Within r²SCAN, YSc5Ru4 (P4/mmm, No. 123) is found to have an yttrium electric field gradient (Vzz) of -7.91 ×10²¹ V/m² and a quadrupole asymmetry parameter for yttrium of 0.00. Within r²SCAN, Ba6Ge5N2 (Pmmn, No. 59) is found to have a nitrogen electric field gradient (Vzz) of -2.58 ×10²¹ V/m², a quadrupole asymmetry parameter for nitrogen of 0.65, a N quadrupolar coupling magnitude of 1.27 MHz and a highest NQR transition frequency for N of 1.16 MHz. AgAsBr4 (C2/c, No. 15) was studied in r2SCAN+rVV10, where its silver electric field gradient (Vzz) equals 5.06 ×10²¹ V/m², its quadrupole asymmetry parameter for silver equals 0.23, its arsenic electric field gradient (Vzz) equals -5.04 ×10²¹ V/m², its quadrupole asymmetry parameter for arsenic equals 0.49, its As quadrupolar coupling magnitude equals 37.9 MHz and its highest NQR transition frequency for As equals 19.7 MHz. Within r²SCAN, ytterbium dodecaboride (YbB12) (Fm-3m, No. 225) is found to have a boron electric field gradient (Vzz) of 1.23 ×10²¹ V/m², a quadrupole asymmetry parameter for boron of 0.91, a B quadrupolar coupling magnitude of 1.21 MHz and a highest NQR transition frequency for B of 0.685 MHz. Ga2Nb3S6 (R32, No. 155) was studied in r2SCAN+rVV10, where its gallium electric field gradient (Vzz) equals -3.23 ×10²¹ V/m², its quadrupole asymmetry parameter for gallium equals 0.00, its Ga quadrupolar coupling magnitude equals 13.4 MHz, its highest NQR transition frequency for Ga equals 6.69 MHz, its sulfur electric field gradient (Vzz) equals 2.82 ×10²¹ V/m² and its quadrupole asymmetry parameter for sulfur equals 0.57. Within r²SCAN, Y3FeGa3Ge2 (P-62m, No. 189) is found to have an yttrium electric field gradient (Vzz) of -2.36 ×10²¹ V/m², a quadrupole asymmetry parameter for yttrium of 0.02, an iron electric field gradient (Vzz) of -1.79 ×10²¹ V/m², a quadrupole asymmetry parameter for iron of 0.00, a gallium electric field gradient (Vzz) of -9.47 ×10²¹ V/m² and a quadrupole asymmetry parameter for gallium of 0.06. Ba2InBiSb (P2_1/m, No. 11) was studied in r2SCAN+rVV10, where its indium electric field gradient (Vzz) equals -12.2 ×10²¹ V/m², its quadrupole asymmetry parameter for indium equals 0.85, its In quadrupolar coupling magnitude equals 229 MHz, its highest NQR transition frequency for In equals 35.8 MHz, its bismuth electric field gradient (Vzz) equals 52.9 ×10²¹ V/m² and its quadrupole asymmetry parameter for bismuth equals 0.92. C12H34Gd2N2O26P4 (P-1, No. 2) was studied in r2SCAN+rVV10, where its nitrogen electric field gradient (Vzz) equals -3.52 ×10²¹ V/m², its quadrupole asymmetry parameter for nitrogen equals 0.29, its N quadrupolar coupling magnitude equals 1.74 MHz, its highest NQR transition frequency for N equals 1.43 MHz, its gadolinium electric field gradient (Vzz) equals 10.8 ×10²¹ V/m² and its quadrupole asymmetry parameter for gadolinium equals 0.45. Within r²SCAN, Na4SeS (P4/mmm, No. 123) is found to have a sulfur electric field gradient (Vzz) of -0.64 ×10²¹ V/m², a quadrupole asymmetry parameter for sulfur of 0.00, a S quadrupolar coupling magnitude of 1.08 MHz and a highest NQR transition frequency for S of 0.538 MHz. Within r2SCAN+rVV10, Cd3ZnTe4 (P-43m) is found to have a cadmium electric field gradient (Vzz) of 2.36 ×10²¹ V/m², a quadrupole asymmetry parameter for cadmium of 0.00, a zinc electric field gradient (Vzz) of 0.00 ×10²¹ V/m², a tellurium electric field gradient (Vzz) of 4.13 ×10²¹ V/m² and a quadrupole asymmetry parameter for tellurium of 0.00. KTlGe2O6 (C2/c, No. 15) was studied in r²SCAN, where its potassium electric field gradient (Vzz) equals 1.97 ×10²¹ V/m², its quadrupole asymmetry parameter for potassium equals 0.11, its K quadrupolar coupling magnitude equals 2.87 MHz, its highest NQR transition frequency for K equals 1.44 MHz, its thallium electric field gradient (Vzz) equals -8.06 ×10²¹ V/m² and its quadrupole asymmetry parameter for thallium equals 0.96. LiAcO(TeO3) (P2_1/m, No. 11) was studied in r²SCAN, where its tellurium electric field gradient (Vzz) equals -44.2 ×10²¹ V/m² and its quadrupole asymmetry parameter for tellurium equals 0.10.